Q: What does RPBE give for fcc Cu symmetric tilt Σ5 (310)/[001] GB with Ag solute (one solute atom per 0.81 nm²) (remark: only its sign in r2SCAN was checked against measurements)?
A: The solute-induced change in the work of separation per solute atom in the Rice-Wang model, lowest-energy site on either fracture surface (negative = embrittling) is -0.10 eV.